Q: What does r²SCAN+rVV10 give for a Ga dangling bond (backed by three N) near the interface of SiO2 on the polar faces of Al0.25Ga0.75N (0.6 Å into the Al0.25Ga0.75N from interface 1, the metal face, (0001), of Al0.25Ga0.75N against SiO2, total charge 0, reaction: among the atoms of Ga-H + H2O, a step that breaks Ga-H and O-H and forms Ga-O and H-H) (remark: one path at one site in one model; a more direct path may be much lower; not checked against measurements)?
A: The E(TS) w.r.t. isolated passivated site (q = 0) + gas-phase H2O is -1.48 eV.

Q: What does RPBE give for a dangling bond on a Si atom bound to one other Si and two O atoms in the vicinity of the SiO2 interface on (110) Si0.75Ge0.25 pseudomorphic to Si (1.4 Å into the amorphous SiO2 from interface 1, total charge 0, reaction: Si-F + H2O → Si-OH + HF) (remark: one path at one site in one model; an end point may not be fully relaxed; more than one step, with one saddle converged; not checked against measurements)?
A: The E(TS) w.r.t. isolated passivated site (q = 0) + gas-phase H2O is 1.72 eV.